crystal & case & theory & remark & result \\
\hline
Hf(NH$_{2}$)I$_{3}$* + H* → Hf(NH$_{2}$)I$_{2}$* + HI* on HfN(100) (Hf/N termination) & - & harmonic transition-state theory on RPBE//rev-vdW-DF2 & freeing the products takes more than this barrier; a reactant or product has no intact minimum & base-10 logarithm of the per-site forward rate constant in s⁻¹ at 200 °C and unit coverages -15.3; base-10 logarithm of the per-site forward rate constant in s⁻¹ at 300 °C and unit coverages -10.2; base-10 logarithm of the per-site forward rate constant in s⁻¹ at 400 °C and unit coverages -6.7 \\
reaction TiCpCl3* + H* → TiCpCl2* + HCl* on Si/Ti-terminated Ti5Si3(0001) & - & harmonic transition-state theory on rev-vdW-DF2 & this method missed its lab check on barriers; the program warned about an electronic state; the path's real top is probably higher; only an estimate, as no saddle converged & base-10 logarithm of the per-site forward rate constant in s⁻¹ at 200 °C and unit coverages -4.1; base-10 logarithm of the per-site forward rate constant in s⁻¹ at 300 °C and unit coverages -0.9; base-10 logarithm of the per-site forward rate constant in s⁻¹ at 400 °C and unit coverages 1.3 \\
the reaction Ir(hfac)(CO)2* + O* → Ir(CO)2* + CF3C(O)2CHC(CF3)O* on Ir(211) precovered with 5.5 O per nm² & 1.82 nm² cell, hfac: hexafluoroacetylacetonate & harmonic transition-state theory on rev-vdW-DF2 & this method missed its lab check on clean surfaces' barriers; the layer rearranges into a higher form than its reference, and a lower one may exist; the barrier may be too high, as the path starts above the reactants' lowest state; the search may have missed a lower arrangement of the layer; the barrier may be too low, as DFT didn't follow the whole path; DFT didn't follow the whole path; may be too fast, as any rise to the separated fragments isn't counted & base-10 logarithm of the per-site forward rate constant in s⁻¹ at 200 °C and unit coverages 0.1; base-10 logarithm of the per-site forward rate constant in s⁻¹ at 300 °C and unit coverages 2.4; base-10 logarithm of the per-site forward rate constant in s⁻¹ at 400 °C and unit coverages 4.1 \\
ε-TaN(10-11) surface reaction Ta(CH$_{3}$O)$_{5}$(ad) + H(ad) → Ta(CH$_{3}$O)$_{4}$(ad) + CH$_{3}$OH(ad) (N termination) & - & harmonic transition-state theory on r2SCAN+rVV10//rev-vdW-DF2 & the same calculation in rev-vdW-DF2 missed its lab check on barriers; the saddle is only one stage's, and another may be higher; DFT didn't follow the whole path & base-10 logarithm of the per-site forward rate constant in s⁻¹ at 200 °C and unit coverages -11.2; base-10 logarithm of the per-site forward rate constant in s⁻¹ at 300 °C and unit coverages -6.8; base-10 logarithm of the per-site forward rate constant in s⁻¹ at 400 °C and unit coverages -3.7; log10 of the site-normalized backward rate constant in s⁻¹ at unit coverages, 300 °C -2.3 \\
the reaction SiCl3CH3* → CH3* + SiCl3* on Si-terminated Mo5Si3(110) & - & harmonic transition-state theory on RPBE//rev-vdW-DF2 & a lower path, on which other bonds change too, may exist; only an estimate, as no saddle converged; the reactant is unbound in this method, so this means little & log10 k$_{fwd}$ (s⁻¹) at 200 °C -7.3; log10 k$_{fwd}$ (s⁻¹) at 300 °C -3.9; log10 k$_{fwd}$ (s⁻¹) at 400 °C -1.5 \\
SiICH$_{3}$* dissociating to CH$_{3}$* + SiI* on Mo/Si-terminated tetragonal MoSi$_{2}$ (110) & - & harmonic transition-state theory on optB88-vdW//rev-vdW-DF2 & the same calculation in rev-vdW-DF2 missed its lab check on barriers & log10 k$_{fwd}$ (s⁻¹) at 200 °C -5.4; log10 k$_{fwd}$ (s⁻¹) at 300 °C -2.2; log10 k$_{fwd}$ (s⁻¹) at 400 °C 0.0; log10 of the site-normalized backward rate constant in s⁻¹ at unit coverages, 300 °C 1.4 \\
reaction Al(CH3CH(CH2)CH3)3I* + ZrI3* → Al(CH3CH(CH2)CH3)2I* + Zr(CH3CH(CH2)CH3)I3* on Al-terminated D023-ZrAl3(110) & - & harmonic transition-state theory on optB88-vdW//rev-vdW-DF2 & the same calculation in rev-vdW-DF2 missed its lab check on barriers; an adsorbate has partly split & base-10 logarithm of the per-site forward rate constant in s⁻¹ at 200 °C and unit coverages -1.6; base-10 logarithm of the per-site forward rate constant in s⁻¹ at 300 °C and unit coverages 0.6; base-10 logarithm of the per-site forward rate constant in s⁻¹ at 400 °C and unit coverages 2.2 \\
reaction Pt(MeCp)* + O* → Pt* + cyclo[C(CH3)(O)CHCHCHCH]* on Pt(111) & - & harmonic transition-state theory on RPBE//rev-vdW-DF2 & the saddle is only one stage's, and another may be higher; the barrier may be too low, as DFT didn't follow the whole path; DFT didn't follow the whole path & base-10 logarithm of the per-site forward rate constant in s⁻¹ at 200 °C and unit coverages -9.5; base-10 logarithm of the per-site forward rate constant in s⁻¹ at 300 °C and unit coverages -6.0; base-10 logarithm of the per-site forward rate constant in s⁻¹ at 400 °C and unit coverages -3.4; log10 of the site-normalized backward rate constant in s⁻¹ at unit coverages, 300 °C 4.1 \\
F transfer to the surface (TaF$_{5}$* → TaF$_{4}$* + F*) on the Al-terminated Al$_{3}$Ta(110) slab with a preadsorbed Ta layer of 17.9 atoms nm⁻² & A = 1.4 nm² & harmonic transition-state theory on rev-vdW-DF2 & this method missed its lab check on clean surfaces' barriers; an adsorbed state may be short-lived; it may split as it lands; may be too fast, as any rise to the separated fragments isn't counted & log10 k$_{fwd}$ (s⁻¹) at 200 °C 11.2; log10 k$_{fwd}$ (s⁻¹) at 300 °C 11.5; log10 k$_{fwd}$ (s⁻¹) at 400 °C 11.7 \\
MoOCl$_{4}$* → MoOCl$_{3}$* + Cl* on Mo(321) already carrying 7.2 × 10¹⁴ CO/cm² & A = 1.11 nm² & harmonic transition-state theory on RPBE//rev-vdW-DF2 & the layer rearranges into a higher form than its reference, and a lower one may exist; it may split as it lands; may be too fast, as any rise to the separated fragments isn't counted & log10 k$_{fwd}$ (s⁻¹) at 200 °C 7.7; log10 k$_{fwd}$ (s⁻¹) at 300 °C 8.6; log10 k$_{fwd}$ (s⁻¹) at 400 °C 9.3 \\
CoH(PF$_{3}$)$_{4}$* ⟶ CoH(PF$_{3}$)$_{3}$* + PF$_{3}$* on Co/Si-terminated CoSi(100) with a CH$_{3}$ areal density of 5.1 per nm² & A = 1.56 nm² & harmonic transition-state theory on r2SCAN+rVV10//rev-vdW-DF2 & the same calculation in rev-vdW-DF2 missed its lab check on clean surfaces' barriers; it may split as it lands; only an estimate, as no saddle converged; the slab's lower magnetic state isn't used; may be too fast, as any rise to the separated fragments isn't counted & log10 k$_{fwd}$ (s⁻¹) at 200 °C -5.0; log10 k$_{fwd}$ (s⁻¹) at 300 °C -2.2; log10 k$_{fwd}$ (s⁻¹) at 400 °C -0.2 \\
dissociation of adsorbed CH$_{3}$OH to adsorbed CH$_{3}$ and OH on the Ru(0001) surface with CO preadsorbed at a coverage of 9.8 nm⁻² & A = 1.02 nm² & harmonic transition-state theory on r2SCAN+rVV10//rev-vdW-DF2 & the same calculation in rev-vdW-DF2 missed its lab check on clean surfaces' barriers; the barrier may be too high, as the path starts above the reactants' lowest state & log10 k$_{fwd}$ (s⁻¹) at 200 °C -6.3; log10 k$_{fwd}$ (s⁻¹) at 300 °C -2.7; log10 k$_{fwd}$ (s⁻¹) at 400 °C -0.1; log10 of the site-normalized backward rate constant in s⁻¹ at unit coverages, 300 °C -8.3; log10(reaction probability per collision from the gas) at 300 °C, site blocking by the layer ignored -10.0 \\